DFT results

* Tb(SO4)(OH) (space group No. 14): r²SCAN modulus of rigidity (G) 41.4 GPa, Young modulus 104 GPa, ν 0.26, crystal density 5.08 g/cm^3, B 67.7 GPa, Ranganathan–Ostoja-Starzewski anisotropy index 0.43